Computed values

When Ir diffusion via vacancies in ZrC in Fm-3m (substitutional on the Zr site, paired with V_Zr) is calculated with PBEsol on r2SCAN geometries (remark: the same calculation in r2SCAN missed its lab check; a lower path may be missing), the activation energy of diffusion at a fixed vacancy concentration is 3.08 eV.